First-principles data

Task: estimate the r²SCAN result for Hf2FeP [P21/m].
Answer: mean Bader basin volume (Hf) 14.4 Å³, mean Bader basin volume (Fe) 17.3 Å³ and mean Bader basin volume (P) 19.7 Å³

Task: estimate the r²SCAN result for TaCoRu [P63/mmc].
Answer: mean Bader basin volume (Ta) 12.5 Å³, mean Bader basin volume (Co) 12.2 Å³ and mean Bader basin volume (Ru) 16.1 Å³

Task: estimate the r²SCAN result for SnMgCa [P4/nmm, No. 129].
Answer: mean Bader basin volume (Ca) 16.6 Å³, mean Bader basin volume (Mg) 8.0 Å³ and mean Bader basin volume (Sn) 57.9 Å³

Task: estimate the r2SCAN+rVV10 result for C16H14N4O4 [P2_1/c, No. 14].
Answer: mean Bader basin volume (C) 9.2 Å³, mean Bader basin volume (H) 5.3 Å³, mean Bader basin volume (O) 17.7 Å³ and mean Bader basin volume (N) 17.7 Å³

Task: estimate the r²SCAN result for TiNb5 [Cmmm].
Answer: mean Bader basin volume (Ti) 12.3 Å³ and mean Bader basin volume (Nb) 19.0 Å³

Q: What does r²SCAN give for GaRh6V [P4/mmm, No. 123]?
A: The mean Bader basin volume (V) is 8.9 Å³, the mean Bader basin volume (Rh) is 14.8 Å³ and the mean Bader basin volume (Ga) is 11.0 Å³.

Q: What does r²SCAN give for Au2RhSc8 [C2/m, No. 12]?
A: The mean Bader basin volume (Sc) is 13.9 Å³, the mean Bader basin volume (Rh) is 42.2 Å³ and the mean Bader basin volume (Au) is 39.8 Å³.

Q: What does r2SCAN+rVV10 give for InSbSe3 [Pnma, No. 62]?
A: The mean Bader basin volume (In) is 16.7 Å³, the mean Bader basin volume (Sb) is 25.6 Å³ and the mean Bader basin volume (Se) is 31.1 Å³.

Task: estimate the r²SCAN result for AlRu4Si3 [I4/mmm, No. 139].
Answer: mean Bader basin volume (Ru) 16.5 Å³, mean Bader basin volume (Al) 4.3 Å³ and mean Bader basin volume (Si) 9.8 Å³

Q: What does r²SCAN give for Sc2PdAl8 [P4/mmm]?
A: The mean Bader basin volume (Sc) is 11.6 Å³, the mean Bader basin volume (Pd) is 33.9 Å³ and the mean Bader basin volume (Al) is 16.4 Å³.

Task: estimate the r²SCAN result for In4Ti2Sc [I4/mmm, No. 139].
Answer: mean Bader basin volume (Sc) 14.0 Å³, mean Bader basin volume (Ti) 13.6 Å³ and mean Bader basin volume (In) 26.8 Å³

Q: What does r²SCAN give for Au3LaSr [Cmcm, No. 63]?
A: The mean Bader basin volume (Sr) is 19.6 Å³, the mean Bader basin volume (La) is 23.1 Å³ and the mean Bader basin volume (Au) is 30.6 Å³.